Simulation summary

transition-state theory on HSE06-D3(BJ)//r2SCAN+rVV10 predicts that the etch step (*Si)(*SiH)2SiH + HCl(g) → (*Si)(*SiH)SiHCl + *SiH2 (HCl breaking the Si-Si chain bond) on Si(110) surface with each topmost Si atom bonded to one H atom (1.25 nm² supercell) (remark: r2SCAN+rVV10 missed its lab check on barriers) has a log₁₀ of the barrier-crossing rate (s⁻¹ per free site) from the gas phase at 25 °C and 1 Torr of -26.1, a log₁₀ of the barrier-crossing rate (s⁻¹ per free site) from the gas phase at 250 °C and 1 Torr of -13.5, a log₁₀ of the barrier-crossing rate (s⁻¹ per free site) from the gas phase at 600 °C and 1 Torr of -6.6, a log10(k/s⁻¹) for barrier crossing from the adsorbed state at 25 °C of -19.9 and a log10(k/s⁻¹) for barrier crossing from the adsorbed state at 250 °C of -6.3.